Calculated properties

We ran r²SCAN on r²SCAN+rVV10 geometries on a surface O atom (bonded to 3 Hf, and to Hf of the adsorbate; 0.4 Å below the adsorbate-free surface's top heavy atom; one of 2 alike) beside the adsorbed product of the step HfCp(NMe2)3 → Hf(C5H5)(NMe2)2* + NMe2* on bare monoclinic HfO2(-111) (coverage 0.76 per nm²) (remark: the product may have lower forms) and found that its Bader effective charge of oxygen in the ground state is -1.36 e and its final-state partial charge on O from Bader analysis, including the charge of the core hole is -0.83 e.